{"formula": "PbO2", "sg": "P21/m", "xc": "r2SCAN+rVV10", "shear modulus of elasticity [GPa]": 14.6, "E-modulus [GPa]": 37.1, "Poisson coefficient": 0.27, "crystallographic density D_x [g/cm3]": 7.85, "modulus of hydrostatic compression [GPa]": 18.2, "universal anisotropy index (5G_V/G_R + K_V/K_R − 6)": 5.1, "measured": "PbO2 (III): bulk modulus 223 GPa; PbO2 (plattnerite (tetragonal), P42/mnm): density 9.4 g/cm³"}
{"formula": "La3Mg3Ni2", "sg": "C2/m", "xc": "r²SCAN", "shear modulus of elasticity [GPa]": 20.7, "E-modulus [GPa]": 53.9, "Poisson coefficient": 0.30, "crystallographic density D_x [g/cm3]": 4.99, "modulus of hydrostatic compression [GPa]": 45.3, "universal anisotropy index (5G_V/G_R + K_V/K_R − 6)": 1.2}
{"formula": "Sc2Zr2Ag", "sg": "I4/mmm", "xc": "r²SCAN", "shear modulus of elasticity [GPa]": 29.9, "E-modulus [GPa]": 79.8, "Poisson coefficient": 0.34, "crystallographic density D_x [g/cm3]": 5.71, "modulus of hydrostatic compression [GPa]": 80.7, "universal anisotropy index (5G_V/G_R + K_V/K_R − 6)": 2.0}
{"formula": "Na3Cd2IrO6", "sg": "C2/m", "xc": "r²SCAN", "shear modulus of elasticity [GPa]": 46.7, "E-modulus [GPa]": 120, "Poisson coefficient": 0.28, "crystallographic density D_x [g/cm3]": 6.53, "modulus of hydrostatic compression [GPa]": 90.3, "universal anisotropy index (5G_V/G_R + K_V/K_R − 6)": 0.29}